Simulation summary

GGA-PBEsol run on UCuSb2(100) surface in P4/nmm, No. 129, t_film = 6.4 Å finished: surface energy = 1.16 J/m²